Q: What does DFT (LDA) give for gadolinium(III) oxide (space group P-3m1) (keeping the Y2O3 lattice)?
A: The total magnetic moment per atom is 2.80 μB per atom.

Q: What does DFT-PBEsol give for Mg2CdZnO4 (space group P4/mmm) (biaxial ε_∥ = -2%, (110) plane)?
A: The min. optical phonon freq. at Γ (imag. as negative) is 108.7 cm-1.

Q: What does EAM (force field) give for CoPt3Cu3 (space group Imm2)?
A: The min. optical phonon freq. at Γ (imag. as negative) is 39.85 cm-1.

Task: estimate the MS2 result for Pb3Se2Te (space group P-3m1) (remark: doubtful: it includes the strain energy of another functional's geometry).
Answer: ΔH_f -0.47 eV/atom

Task: estimate the DFT-r2SCAN result for GaAl2P3 (space group I-4m2).
Answer: B_0 90 GPa

Q: What does DFT-r2SCAN give for Pb3ZrNb2O9 (space group P4mm) (+1.6% uniaxial strain along [001])?
A: The average volume per atom is 14.0 Å3/atom.

Task: estimate the DFT (LDA) result for SbVS4 (space group P-6m2) (keeping the SbVSe4 lattice).
Answer: total magnetic moment per atom 0.12 μB per atom

Task: estimate the DFT-PBE result for Y3ScSi6N8O6 (space group Cm).
Answer: computed smallest valence-to-conduction band gap at the same k-point 2.981 eV